formula; space group; system; theory; remark; result
antipolar orthorhombic (Pbca) HfO2 with Ca on 6.25% of the cation sites and compensating vacancies on 3.12% of the O sites; -; clamped to the polar phase's (001) plane at -2% biaxial strain, in its own lowest orientation, one quasi-random Hf30Ca2O62 cell; r2SCAN; not checked against measurements; "shortest pseudocubic lattice parameter 4.933 Å; length of the middle pseudocubic axis 5.152 Å; largest of the three pseudocubic cell lengths 5.261 Å"
hafnium zirconium oxide HfZrO4; Pc; Rh substituting for Hf, polar orthorhombic phase, Hf and Zr in alternate (001) planes, charge 0, spin 1/2, about C1 symmetry, nucleus: O with 1 Rh at 2.07 Å, 2 Zr at 2.13 to 2.25 Å and 1 Hf at 2.35 Å, 2.07 Å from the atom with the most spin; HSE06; -; "isotropic part of the ¹⁷O hyperfine tensor -26.9 MHz; electron–nuclear dipolar coupling constant T for ¹⁷O (A∥ = A_iso + 2T) -16.3 MHz; ¹⁷O quadrupolar coupling constant C_Q -4.57 MHz; EFG asymmetry parameter η 0.44; Voronoi spin population of the atom 0.095 electrons; s contribution to the site's PAW-sphere spin magnetisation 0.004 electrons"
short-circuited Ru(0001)/ZrO2(111)/Ru(0001) capacitor with a polar Pca2_1 film; -; 6 cation planes thick, hcp Ru strained to fit the film, abrupt single-domain model, polarization counted from cubic fluorite, with 1/2 H added for each outermost cation at its top interface, polarized toward the top interface; RPBE on r2SCAN+rVV10 geometries; not checked against measurements; out-of-plane electric field in the film (negative when opposite to the polarization) 0.6 MV/cm
cubic Y2O3; Ia-3; H–Zr complex (H_i–Zr_Y), charge -1, spin 1/2, on the Y site with 6 O at a mean 2.28 Å, about C1 symmetry, nucleus: Y with 6 O at 2.25 to 2.35 Å, 3.78 Å from the atom with the most spin; HSE06; "hardly checked against measurements for such a metal; the isotropic part lacks core polarization"; "⁸⁹Y Fermi contact coupling a_iso -3.47 MHz; anisotropic ⁸⁹Y hyperfine parameter b (A∥ = a + 2b) -1.41 MHz"
the reaction Rh(cyclo[CH2CH2CHCHCH2CHCHCH])(acac)* → Rh(acac)* + cyclo[CH2CH2CHCHCH2CHCHCH]* on Rh(100); -; acac: acetylacetonate; harmonic transition-state theory on r2SCAN+rVV10//rev-vdW-DF2; "the same calculation in rev-vdW-DF2 missed its lab check on barriers; only an estimate, as no saddle converged"; "decadic logarithm of the forward rate coefficient in s⁻¹ at 200 °C 0.4; decadic logarithm of the forward rate coefficient in s⁻¹ at 300 °C 2.8; decadic logarithm of the forward rate coefficient in s⁻¹ at 400 °C 4.4; common logarithm of the rate constant of the back reaction in s⁻¹ per site, at 300 °C and unit coverages -0.7"
vapor-phase oxidative insertion of the acetylacetonate complex Cu(acac) into SiH2Cl2 yielding Cu(SiH2Cl)(acac)Cl; -; acac: acetylacetonate; PBE0-D3(BJ) on a saddle from the learned potential OrbMol-v2; "not checked against measurements; DFT didn't confirm this saddle"; E(TS) − E(separated reactants), triplet path 127.8 kJ/mol
cubic niobium nitride NbN; Fm-3m; stretched along [111] with all other stress components relaxed to a constant 8 GPa hydrostatic pressure, stress and strain in excess of their hydrostatic values; r2SCAN; in r2SCAN the structure is unstable, or nearly so, even before it's strained; "true stress σ at a tensile strain of 11.2% 19.6 GPa; true stress σ at a tensile strain of 12.5% 20.9 GPa; true stress σ at a tensile strain of 15% 26.4 GPa; true stress σ at a tensile strain of 17.5% 33.9 GPa; true stress σ at a tensile strain of 20% 42.3 GPa; true stress σ at a tensile strain of 22.5% 51.2 GPa"
clean W(100) surface; -; one impact of a neutral 25 eV He atom, 0 K slab, normal-incidence trajectory whose line lies 0.55 Å from one W at the top and 1.49 Å from another W 1.5 Å under the top; r2SCAN molecular dynamics; "not checked against measurements; one trajectory, not a mean"; substrate broken-bond count (final state) 0.00